Computed values

La₃AsO₆ [P1]; r2SCAN; calculated band gap 3.06 eV
BaY2S4 [Cmcm]; HSE06; calculated band gap 2.20 eV
Mg₃H₂₁B₅ [Cc]; DD-RSH-CAM; calculated band gap 9.92 eV
MnNaCl₄ [P2₁/c]; r2SCAN+U; calculated band gap 1.24 eV
strontium metavanadate [Cmce]; HSE06; calculated band gap 4.59 eV
ScCrO4 [I41/a]; r2SCAN; calculated band gap 0.00 eV
Cd₃HgO₄ [C2]; HSE06; calculated band gap 1.17 eV
CuMgAs [P4/nmm]; HSEsol; calculated band gap 0.23 eV